Simulation summary

crystal; symmetry; case; theory; remark; result
CdMgS2; No. 160; -; DFT-HSE06; -; "crystal density 3.461 g/cm3; mean nearest-neighbor separation 2.483 Å; a 4.085 Å; unit-cell edge length c 40.00 Å; Mg-site bond length averaged over the 4 nearest neighbours 2.471 Å"
Zr3Au3Cu2; No. 189; -; PET-OMAD-S (machine-learned potential); -; formation energy -0.44 eV per atom
CdBe4S2Se3; No. 44; +1.5% uniaxial strain along [010]; DFT-r2SCAN; -; "total energy per atom referenced to zero strain 1.498 meV atom⁻¹; tension-positive uniaxial stress 1.759 GPa"
CaSe2; No. 63; -; r2SCAN+D3(BJ); -; volume per atom 26.1 Å^3/atom
double perovskite Ba2LuSbO6; -; -; DFT-HSE06; -; calculated lowest direct bandgap 5.341 eV
CuAuAl2O4; No. 187; 1 + 1 superlattice; DFT-r2SCAN; -; "hole effective mass (harmonic mean over directions) 0.478 m0; highest phonon frequency at q = 0 for the cell used in the calculation 829.4 1/cm"
ZnNbF6; No. 149; -; DFT-PBEsol; -; bulk modulus B0 48 GPa
wurtzite zinc selenide; -; +3% uniaxial strain along [1-100], other dimensions held; PET-MAD-S 1.6 (machine-learned potential); -; "total energy per atom referenced to zero strain 6.218 meV atom⁻¹; tension-positive uniaxial stress 2.863 GPa"
Ni3Ga2Zn; No. 164; -; DFT-PBEsol; -; calculated electronic band gap 0.00 eV
Ba2AlBiO6; No. 225; -; SevenNet-0 (machine-learned potential); -; lowest optical-branch frequency at the BZ center (negative for an imaginary mode) 117.4 1/cm
MnGaGe; No. 129; -2.4% uniaxial strain along [100], other dimensions held; DFT-r2SCAN; without LO-TO splitting; highest-frequency Γ mode without LO–TO splitting 267 1/cm
Al5N2P2As; Imm2; on the lattice of Ga5N2P2As; MACE-MPA-0 (machine-learned potential); -; lowest optical-branch frequency at the BZ center (negative for an imaginary mode) 88.17 1/cm
Sc2CS; No. 194; -; mBEEF; -; volume per atom 15.5 Å^3/atom
ScZrRuIr; No. 216; -; DFT-r2SCAN; -; volume per atom 17.0 Å^3/atom
V4NbB4; No. 87; -; PET-OMat-S (machine-learned potential); -; bulk modulus B0 192 GPa
SrTiF5; C2/c; at 3 GPa; r2SCAN+D3(BJ); -; maximum local spin moment 0.747 μ_B
SbRh3; No. 221; -2.4% biaxial strain in the (001) plane; DFT-r2SCAN; -; "electronic density of states near the Fermi level (within about 0.2 eV) 0.496 states/eV per atom; avg. Fermi velocity vF 3.690 10⁵ m/s; total energy per atom referenced to zero strain 20.85 meV atom⁻¹; average in-plane normal stress (+ tensile, − compressive) -9.505 GPa"
Li4HF3; No. 221; +0.75% shear strain between [110] and [001]; DFT-PBEsol; -; "total energy per atom referenced to zero strain 0.082 meV atom⁻¹; σ_shear 0.433 GPa"
LiS8; No. 12; -; rVV10; -; average distance between each S atom and its closest neighbour 1.928 Å
Mg2LaZn3; No. 191; -; DFT (LDA); -; formation energy -0.19 eV per atom
gamma-silicon nitride; No. 227; +4.5% uniaxial strain along [111]; PET-OMat-S (machine-learned potential); -; "total energy per atom referenced to zero strain 35.61 meV atom⁻¹; tension-positive uniaxial stress 29.16 GPa"
Pb3Zn2Se2Te3; No. 160; -; PET-OMat-S (machine-learned potential); -; volume per atom 36.1 Å^3/atom
ZrPdSn; F-43m; +2% biaxial strain in the (111) plane, other dimensions held; DFT-r2SCAN; without LO-TO splitting; highest-frequency Γ mode without LO–TO splitting 185 1/cm
PtTeO4; I-4; -; DFT-PBEsol; without LO-TO splitting; highest-frequency Γ mode without LO–TO splitting 559 1/cm